crystal	symmetry	case	functional	remark	result
orthorhombic PdNiGe2	Pmn21	uniaxial strain ε = +1% along [100]	PET-MAD-S 1.6 (machine-learned potential)	-	mean atomic volume 15 Å³/atom
monoclinic YInGa4Al2N8	Pm	uniaxial strain ε = -2.4% along [100]	PBE0@PBE	-	theoretical band gap 3.4 eV
HfPdS4	P2/m	-	DFT-PBE	doubtful: the gap is so narrow that the bands may be crossed or inverted	theoretical band gap 0.1 eV
rhombohedral Li4SrP2	R-3m	-	DFT-PBE	-	theoretical band gap 1.0 eV
orthorhombic Ge2N2O	Cmc21	(010) biaxial strain, ε = -1%	DFT-PBE	-	longest O bond length in the first coordination shell 1.790 angstrom; out-of-plane strain normal to (010) 0.386 %
hexagonal ruthenium monosilicide	P63/mmc	B4-type starting model	MACE-MPA-0 (machine-learned potential)	-	relative energy E_rel (reference: P213 structure) 570.4 meV atom⁻¹
hexagonal Ge3Si3N8	P-6	-	mBJ	doubtful	directionally averaged hole effective mass (harmonic mean) 4.553 m_0
tetragonal CdHgS2	P-4m2	[110], [001] shear strain component = +6.75%	DFT-PBEsol	without LO-TO splitting	highest phonon wavenumber at q = 0 (without LO–TO splitting) 278 cm⁻¹